Simulation summary

| compound | case | functional | remark | log10 of the equilibrium fractional coverage by the intact molecule at 250 °C, ignoring reactions |
|---|---|---|---|---|
| a-HfO2 (6.7 OH/nm²) | tetrakis(dimethylamido)hafnium adsorbed on a full inhibitor layer of p-toluidine (bound by toluidine + OH* → C7H8N* + H2O; 4.2 per nm²), less one molecule per cell,, 1.19 nm² cell, gas at 10 Pa | transition-state theory on optB88-vdW//r²SCAN+rVV10 | not checked against measurements; one patch of a glass that a learned potential made; with estimated vibrations | -4.8 |
| bare TiN(100) surface | dicobalt hexacarbonyl tert-butylacetylene adsorbed on a full inhibitor layer of aniline (bound by aniline → C6H6N* + ½ H2; 4.5 per nm²), 1.78 nm² cell, gas at 10 Pa | transition-state theory on rev-vdW-DF2//r²SCAN+rVV10 | not checked against measurements; with estimated vibrations | -10.7 |
| (110)-oriented W with a (2×1) superstructure of O in threefold hollows (one O per two surface W atoms) | bis(ethylcyclopentadienyl)ruthenium adsorbed, 1.13 nm² cell, gas at 10 Pa | transition-state theory on rev-vdW-DF2//r²SCAN+rVV10 | not checked against measurements | -5.8 |
| amorphous SiO2 with 4.1 OH per nm² | H2O adsorbed on a full inhibitor layer of butyltrihydroxysilane (bound by Si(nBu)(OH)3 + H* → SiC4H11O2* + H2O; 2.8 per nm²), 1.45 nm² cell, gas at 10 Pa | transition-state theory on rev-vdW-DF2//r²SCAN+rVV10 | r2SCAN+rVV10 missed its lab check on layers' densities and losses; one patch of a glass that a learned potential made; the slab has a lower form | -5.0 |